Calculated properties

According to GGA-PBE, a neutral Na vacancy (site 2 of 2) in sodium peroxide (NaO) in P-62m (Na-rich environment, 36 atoms per supercell) has a formation energy of 2.2 eV. At the GGA-PBE level, a neutral C vacancy in LaCo2C2 in I4/mmm (25 atoms per supercell, pure elements as reference) (remark: doubtful: it includes the strain energy of another functional's geometry) shows a formation energy of 0.5 eV. At the MACE-MPA-0 (machine-learned potential) level, a neutral O vacancy (next to 3 Sc) in Y2ScAlO6 in P-6m2 (30 atoms per supercell, pure elements as reference) shows a formation energy of 6.5 eV. According to GGA-PBEsol, a neutral Zn vacancy in zinc metasilicate (ZnSiO3) in C2/m (30 atoms per supercell, pure elements as reference) (remark: doubtful: it includes the strain energy of another functional's geometry) has a formation energy of 5.0 eV. According to MACE-MPA-0 (machine-learned potential), a neutral Na vacancy in NaSrAs in P-62m (27 atoms per supercell, pure elements as reference) has a formation energy of 0.9 eV. According to PET-OMAD-S (machine-learned potential), a neutral Pd vacancy in PdGa5 in I4/mcm (Pd-rich environment, 24 atoms per supercell) has a formation energy of 1.9 eV. According to r²SCAN, neutral O in an interstitial position in SiGe5N8 in I-4 (28 atoms per supercell, pure elements as reference) has a formation energy of 1.3 eV. According to GGA-PBEsol, a neutral N vacancy (next to 2 Hf and 2 Sn) in Hf3Sn3N8 in R-3m (28 atoms per supercell, pure elements as reference) has a formation energy of 1.7 eV. According to WC, the neutral H self-interstitial in LuSH in P4/nmm (24 atoms per supercell, pure elements as reference) (remark: doubtful: it includes the strain energy of another functional's geometry) has a formation energy of 1.6 eV. At the GGA-PBEsol level, a neutral Sb vacancy (next to 1 Al and 3 In) in InGaAlSb3 in P3m1 (24 atoms per supercell, pure elements as reference) shows a formation energy of 2.1 eV. According to r²SCAN, a neutral Al vacancy (site 2 of 5) in GaAl5P3As3 in P3m1 (48 atoms per supercell, pure elements as reference) has a formation energy of 5.1 eV. According to AM05, the neutral Sb self-interstitial in InGa2AlSb4 in R3m (32 atoms per supercell, pure elements as reference) (remark: doubtful: it includes the strain energy of another functional's geometry) has a formation energy of 2.4 eV. According to SevenNet-0 (machine-learned potential), a neutral Ga-on-Sc antisite in ScIn2GaN4 in P3m1 (32-atom cell, from the pure elements) has a formation energy of 2.6 eV. At the SevenNet-l3i5 (machine-learned potential) level, a neutral Al-on-In antisite (site 2 of 2) in In2GaAlP4 in R3m (32-atom cell, from the pure elements) shows a formation energy of -1.0 eV. At the GGA-PBEsol level, the neutral S self-interstitial in manganese sulfide (MnS) in R-3m (Mn-rich environment, 28 atoms per supercell) shows a formation energy of 2.4 eV. At the PBE+D3(BJ) level, a neutral Al antisite on the Si site in SrAl2Si2 in P-3m1 (30 atoms per supercell, pure elements as reference) (remark: doubtful: it includes the strain energy of another functional's geometry) shows a formation energy of 1.2 eV.